Calculated properties

C20H10N2 [P-1, #2] (at 3 gigapascals) was studied in TASK, where its average electron effective mass equals 2.26 mₑ. intermetallic NiCuAl4 [C2/m, #12] was studied in r²SCAN, where its D_calc equals 4.679 g/cm^3, its mean nearest-neighbor separation equals 2.597 Å, its lattice constant a equals 8.499 Å, its lattice constant b equals 3.628 Å, its unit-cell edge length c equals 5.611 Å and its lattice parameter β (conventional cell) equals 109.2 deg.